Computed values

r2SCAN run on tetragonal Ag1 Al1 S4 Sn1 (I-4, No. 82), on the lattice of AgAlSnSe4 (remark: without LO-TO splitting) finished: highest-frequency Γ mode without LO–TO splitting = 402 1/cm